DFT results

HSE06 + Boltzmann transport with a constant mean free path gives CaPb [P4/mmm] (r2SCAN structure) (remark: not checked against measurements; the lattice has imaginary phonons at 295 K in one or more functionals) a transverse orbital magnetoresistance Δρ/ρ (averaged over three axes, with field times mean free path at 100 T nm) of 1.3 %, a transverse orbital magnetoresistance Δρ/ρ (averaged over three axes, with field times mean free path at 1000 T nm) of 29 %, a longitudinal orbital magnetoresistance Δρ/ρ (averaged over three axes, with field times mean free path at 100 T nm) of 0.38 % and a longitudinal orbital magnetoresistance Δρ/ρ (averaged over three axes, with field times mean free path at 1000 T nm) of 9.4 %. r²SCAN+rVV10 predicts that SiH3(NMe2) adsorbed on a free monolayer of WS2 (coverage 0.72 per nm², intact) has a deformation energy of the surface of 0.00 eV, a deformation energy of the adsorbate of 0.01 eV, an interaction energy of the deformed adsorbate and surface of -0.46 eV and a nonlocal dispersion term of the adsorption energy of -0.32 eV. rev-vdW-DF2 gives the reaction Al(acac)(CH3)* → Al(CH3)* + acac* on Ru(10-15) (acac: acetylacetonate) (remark: this method missed its lab check; the saddle is mainly another motion than the bond's breaking) an activation barrier from the adsorbed reactant of 1.00 eV. scalar-relativistic r²SCAN gives a pair of neutral Ca and Y atoms in vacuum (lowest electronic state found, relative to the separate atoms) (remark: not checked against measurements) an interaction energy (1.2 Å apart) of 62.33 eV, an interaction energy (1.3 Å apart) of 42.69 eV, an interaction energy (1.4 Å apart) of 29.36 eV, an interaction energy (1.5 Å apart) of 20.18 eV, an interaction energy (1.6 Å apart) of 13.83 eV and an interaction energy (1.8 Å apart) of 6.446 eV.